Q: What does r²SCAN give for SrLa3Al8 (space group R3m)?
A: The unscreened intraband plasma energy is 3.36 eV, the unscreened plasma energy (minimum over polarisation directions) is 3.22 eV, the position of the lowest plasmon resonance is 12.93 eV, the LSPR quality factor −ε′/ε″ (λ = 633 nm) is 0.17, the absorptance averaged over the solar spectrum in the opaque limit is 36 % and the visible transmittance T_vis at a film thickness of 10 nm is 19 %.